First-principles data

- BaGeAs₂ (I4̄2d, #122), (110) facet, 15.8 Å thick layer: r2SCAN calculated minimum direct band gap 1.218 eV
- Hf₄S₄Se₃Te (P3m1, #156), Cl dopant on a S site (site 1 of 4), 1 out of 12: HSE06+D3(BJ) mean density of states in a window of roughly ±0.4 eV centred on EF 0.210 states/eV per atom
- Rh₂Pd₇ (P3̄1m, #162), neutral Rh-on-Pd antisite defect (next to 6 Pd and 6 Rh), 27 atoms/cell: r2SCAN mean density of states in a window of roughly ±0.4 eV centred on EF 1.690 states/eV per atom
- ordered ZnTe₀.₇₅Se₀.₂₅ (R3̄m, #166): LDA (remark: doubtful: it includes the strain energy of another functional's geometry) heat of formation -0.36 eV atom⁻¹